Q: What does DFT-HSE06 give for interstitial hydrogen close to the interface between Al$_2$O$_3$ and In$_{0.5}$Ga$_{0.5}$As(110) (0.1 Å into the In0.5Ga0.5As from interface 2, the lower (110) face of In0.5Ga0.5As against Al2O3, bonded to 1 As at charge +1, bonded to 1 Ga at charge -1) (remark: one site in one model; a metastable level; this method missed its lab check)?
A: The 0/-1 trap level above the In$_{0.5}$Ga$_{0.5}$As valence band edge is 0.04 eV, the depth of the (0/-1) level below the In$_{0.5}$Ga$_{0.5}$As conduction band minimum is 0.48 eV, the thermodynamic transition level ε(0/-1) relative to the valence band maximum of amorphous Al$_2$O$_3$ is 3.31 eV and the trap depth below the conduction band of amorphous Al$_2$O$_3$, 0/-1 transition is 2.12 eV.